With r2SCAN-D4//ωB97X-D3(BJ), we obtain for the gas-phase dissociative ionization e⁻ + GeMeCl → GeMe + Cl⁺ + 2 e⁻ (remark: not checked against measurements) a reaction threshold energy from thermochemistry at 0 K of 17.22 eV.
With r2SCAN+rVV10 + SOC, we obtain for freestanding 1T-SnSe$_2$ monolayer with one Cl adatom (remark: one charge is never the lowest in HSE06 (negative U); such values missed their lab check) a (1+/0) defect level above the top of the valence band of 0.62 eV, a (1+/0) defect level below the bottom of the conduction band of 0.45 eV, an ε(+1/0) vs. vacuum of -5.67 eV, a (0/1-) defect level above the top of the valence band of 0.90 eV, a (0/1-) defect level below the bottom of the conduction band of 0.18 eV and an ε(0/-1) vs. vacuum of -5.40 eV.